PuRu3B2 (P6/mmm) / PBEsol / net magnetic moment μ: 0.68 Bohr magnetons per atom
PbHg2Se2Te (Immm), at the lattice parameters of PbCd2Se2Te / HSE06 / computed band gap: 0.00 eV
ordered MgTiIrIn0.5Al0.5 (P-4m2), biaxially strained by +1% in the (001) plane, cell otherwise fixed / LAK / strong-absorption onset (α = 10 μm⁻¹): 1.569 eV / optical reflectivity at a wavelength of 589 nm: 57.46 % / n at 589 nm: 5.699 / imaginary refractive index (589 nm): 2.952 / n at 193 nm: 1.491 / imaginary refractive index (193 nm): 2.231
CdIrF6 (R-3), on the lattice of HgIrF6 / PBEsol / elastic tensor component C13: 21.15 GPa / elastic tensor component C33: 56.30 GPa / elastic tensor component C44: 24.09 GPa / largest atomic spin magnetic moment: 0.555 μ_B / VRH Poisson's ratio: 0.242 / longitudinal wave velocity of the polycrystalline aggregate: 2.562 km/s
CaCrH6 (R-3) / PBEsol / volume per atom: 7.7 Å³/atom
AcAgTeO6 (P312) / SevenNet-l3i5 (machine-learned potential) / elastic tensor component C44: 47.08 GPa / VRH Poisson's ratio: 0.369 / longitudinal wave velocity of the polycrystalline aggregate: 4.622 km/s / transverse acoustic velocity v_T in polycrystalline form: 2.106 km/s / Θ_D (elastic): 285.1 K
Nb3C2N (Immm) / PET-OMAD-S (machine-learned potential) / B_0: 285 GPa
Ag2B2S2TeSe (C2) / HSE06 / ΔH_f: -0.17 eV atom⁻¹
Tl2GeSe3 (P-1), (001)-plane biaxial strain: -0.75% / r2SCAN / hole effective mass (harmonic mean over directions): 0.669 mₑ / strain energy: 0.421 meV atom⁻¹ / average in-plane stress (tensile positive): -0.224 GPa
Ir3Pt2Ag (Cm) / GAM (remark: doubtful: it includes the strain energy of another functional's geometry) / ΔH_f: 0.21 eV atom⁻¹
EuCa2Sn4 (Immm) / HSE06 / ΔH_f: -0.57 eV atom⁻¹
NbWCN (P3m1), at 12 GPa / PBEsol / density of electronic states g(E) within roughly 0.2 eV on either side of the Fermi level: 0.445 states/eV per atom
CsAgCdTe2 (I-4m2) / r2SCAN / hole effective mass (harmonic mean over directions): 0.477 mₑ / optical transition energy (median): 4.716 eV
Co6BGa2 (P-62m), ferromagnetic order / r2SCAN (remark: doubtful) / ΔH_f: -0.09 eV atom⁻¹
TaPt3 (Pmmn) / r2SCAN / density of electronic states g(E) within roughly 0.4 eV on either side of the Fermi level: 0.503 states/eV per atom
YBrClI (P-1), -0.5% uniaxial strain parallel to [010] / MACE-MPA-0+D3(BJ) (machine-learned potential) / strain energy: 0.122 meV atom⁻¹ / tension-positive uniaxial stress: -0.250 GPa